r²SCAN gives CoGe (No. 62) (T = 300 K) a lattice thermal conductivity of 16 W/(m K), an isotopically pure lattice thermal conductivity of 17 W/(m K), a lattice thermal conductivity in 100 nm grains of 11 W/(m K), a lattice thermal diffusivity of 5.6 mm²/s, an isochoric heat capacity of 2.91 MJ/(m³ K) and a heat capacity weighted anharmonic linewidth percent of frequency of 0.52.